{"formula": "indium antimonide (InSb)", "case": "(100) slab, about 14 Å thick", "xc": "WC", "N(E) within ~0.2 eV of E_F [states/eV per atom]": 0.481}
{"formula": "ordered Sn0.75Ge0.25O", "sg": "P2_1", "case": "two-dimensional crystal, 2 layers", "xc": "PBE0@PBE", "remark": "doubtful", "ionization potential [eV]": 5.61}
{"formula": "ordered Ge0.5Si0.5O2", "sg": "P-42_1m", "case": "(100) facet, 4.4 Å film", "xc": "HSE06@PBE", "calculated bandgap [eV]": 5.66}
{"formula": "indium gallium arsenide (InGa2As3)", "sg": "I-4m2", "case": "Sn-on-In substitution, 1 in 5", "xc": "GGA-PBEsol", "calculated highest occupied to lowest unoccupied eigenvalue gap [eV]": 0.000}
{"formula": "rock-salt CaTe", "sg": "Fm-3m", "case": "(110) facet, 6.7 Å film", "xc": "LDA", "calculated minimum direct energy gap [eV]": 0.814}
{"formula": "intermetallic TaW2Mo2", "sg": "C2/m", "xc": "GGA-PBEsol", "calculated bandgap [eV]": 0.00}
{"formula": "ordered Ge0.7Si0.3", "sg": "Cm", "case": "Al-on-Si substitution (site 2 of 3), 1 in 9", "xc": "GGA-PBE", "length of lattice vector a [Å]": 6.977, "unit-cell parameter b [Å]": 4.032, "c-axis length [Å]": 16.49, "mean distance between the dopant and its 4 nearest neighbours [Å]": 2.476, "lattice volume change on a per-atom basis [%]": 0.755}
{"formula": "Co", "sg": "Fd-3m", "case": "(001) surface, 7.6 Å film", "xc": "GGA-PBE", "surface energy σ [J/m^2]": 2.42, "expt.": "Co (Fm-3m): mean surface energy 2.282 J/m² (high temperature, near melting point)"}
{"formula": "SnSSe", "case": "sheet", "xc": "LDA", "hole effective mass (harmonic mean over directions) [m0]": 0.379}
{"formula": "zinc-blende GaSb", "sg": "F-43m", "case": "(110) surface, 8.8 Å film", "xc": "LDA", "ionization potential [eV]": 4.75, "expt.": "ionisation energy 4.76 eV (single crystal, (110) face, photoelectric threshold)"}
{"formula": "Ga4NP3", "sg": "Cm", "xc": "r²SCAN", "E_form [eV atom⁻¹]": -0.26}
{"formula": "intermetallic RhCu", "sg": "P-6m2", "case": "(11-20) facet, 8.0 Å film", "xc": "GGA-PBE", "N(E) within ~0.2 eV of E_F [states/eV per atom]": 1.353, "maximum atom-resolved spin moment [μ_B]": 0.003}